1. Y2S2Te (space group P-3m1): PET-OMat-S (machine-learned potential) second-order elastic constant C44 33.77 GPa, Poisson's ratio (Voigt–Reuss–Hill average) 0.336, speed of sound (longitudinal, polycrystalline) 4.375 km s⁻¹, polycrystalline shear wave velocity 2.176 km s⁻¹, Debye temperature (elastic) 243.2 K
2. Hf3Mn2Pd (space group P4/mmm): SevenNet-0 (machine-learned potential) second-order elastic constant C44 31.25 GPa, Poisson's ratio (Voigt–Reuss–Hill average) 0.394, speed of sound (longitudinal, polycrystalline) 4.054 km s⁻¹, polycrystalline shear wave velocity 1.695 km s⁻¹, Debye temperature (elastic) 223.9 K
3. Ta8In (space group I4/mmm): PET-OMat-S (machine-learned potential) second-order elastic constant C44 85.46 GPa, Poisson's ratio (Voigt–Reuss–Hill average) 0.349, speed of sound (longitudinal, polycrystalline) 3.972 km s⁻¹, polycrystalline shear wave velocity 1.912 km s⁻¹, Debye temperature (elastic) 241.1 K
4. MnFePdNi5 (space group P4/mmm): PET-OMat-S (machine-learned potential) second-order elastic constant C44 122.8 GPa, Poisson's ratio (Voigt–Reuss–Hill average) 0.239, speed of sound (longitudinal, polycrystalline) 5.237 km s⁻¹, polycrystalline shear wave velocity 3.066 km s⁻¹, Debye temperature (elastic) 445.0 K
5. HfPdMn (space group I4mm): PET-OMat-S (machine-learned potential) (remark: not the ground state) second-order elastic constant C44 65.73 GPa, Poisson's ratio (Voigt–Reuss–Hill average) 0.325, speed of sound (longitudinal, polycrystalline) 3.911 km s⁻¹, polycrystalline shear wave velocity 1.990 km s⁻¹, Debye temperature (elastic) 259.9 K
6. LaHfPO6 (space group P312): MACE-MPA-0 (machine-learned potential) second-order elastic constant C44 58.96 GPa, Poisson's ratio (Voigt–Reuss–Hill average) 0.316, speed of sound (longitudinal, polycrystalline) 5.801 km s⁻¹, polycrystalline shear wave velocity 3.011 km s⁻¹, Debye temperature (elastic) 429.2 K
7. LiAlTiSe4 (space group I-4): SevenNet-l3i5+D3(BJ) (machine-learned potential) second-order elastic constant C44 17.51 GPa, Poisson's ratio (Voigt–Reuss–Hill average) 0.327, speed of sound (longitudinal, polycrystalline) 3.382 km s⁻¹, polycrystalline shear wave velocity 1.716 km s⁻¹, Debye temperature (elastic) 197.1 K
8. Cd7Se5Te2 (space group R3m): PET-OMAD-S (machine-learned potential) second-order elastic constant C44 11.83 GPa, Poisson's ratio (Voigt–Reuss–Hill average) 0.365, speed of sound (longitudinal, polycrystalline) 3.397 km s⁻¹, polycrystalline shear wave velocity 1.565 km s⁻¹, Debye temperature (elastic) 169.3 K
9. Ta4ZrC4 (space group I4/m): PET-MAD-S 1.6 (machine-learned potential) second-order elastic constant C44 82.35 GPa, Poisson's ratio (Voigt–Reuss–Hill average) 0.280, speed of sound (longitudinal, polycrystalline) 5.548 km s⁻¹, polycrystalline shear wave velocity 3.068 km s⁻¹, Debye temperature (elastic) 437.4 K
10. K2NaGeOF5 (space group I4mm): SevenNet-l3i5 (machine-learned potential) second-order elastic constant C44 23.04 GPa, Poisson's ratio (Voigt–Reuss–Hill average) 0.254, speed of sound (longitudinal, polycrystalline) 4.553 km s⁻¹, polycrystalline shear wave velocity 2.615 km s⁻¹, Debye temperature (elastic) 352.4 K
11. LuRu (space group Pm-3m), constrained to the ScRu lattice: r2SCAN second-order elastic constant C44 77.13 GPa, Poisson's ratio (Voigt–Reuss–Hill average) 0.327, speed of sound (longitudinal, polycrystalline) 4.814 km s⁻¹, polycrystalline shear wave velocity 2.442 km s⁻¹, Debye temperature (elastic) 320.8 K
12. TiAg (space group P4/mmm): PET-OMAD-S (machine-learned potential) second-order elastic constant C44 74.26 GPa, Poisson's ratio (Voigt–Reuss–Hill average) 0.354, speed of sound (longitudinal, polycrystalline) 4.637 km s⁻¹, polycrystalline shear wave velocity 2.207 km s⁻¹, Debye temperature (elastic) 291.9 K
13. FeCo5Ge2 (space group I4/mmm): MACE-MPA-0 (machine-learned potential) second-order elastic constant C44 99.68 GPa, Poisson's ratio (Voigt–Reuss–Hill average) 0.410, speed of sound (longitudinal, polycrystalline) 5.297 km s⁻¹, polycrystalline shear wave velocity 2.069 km s⁻¹, Debye temperature (elastic) 307.5 K
14. Co4As4Te3Se (space group R3): MACE-MPA-0 (machine-learned potential) second-order elastic constant C44 77.96 GPa, Poisson's ratio (Voigt–Reuss–Hill average) 0.238, speed of sound (longitudinal, polycrystalline) 5.193 km s⁻¹, polycrystalline shear wave velocity 3.046 km s⁻¹, Debye temperature (elastic) 384.0 K
15. La2Pt2Pd4B (space group I4/mmm): PET-MAD-S 1.6 (machine-learned potential) second-order elastic constant C44 7.67 GPa, Poisson's ratio (Voigt–Reuss–Hill average) 0.443, speed of sound (longitudinal, polycrystalline) 3.602 km s⁻¹, polycrystalline shear wave velocity 1.153 km s⁻¹, Debye temperature (elastic) 150.5 K
16. Fe3Co4Si (space group I4/mmm): PET-OMat-S (machine-learned potential) second-order elastic constant C44 131.6 GPa, Poisson's ratio (Voigt–Reuss–Hill average) 0.306, speed of sound (longitudinal, polycrystalline) 6.026 km s⁻¹, polycrystalline shear wave velocity 3.186 km s⁻¹, Debye temperature (elastic) 472.4 K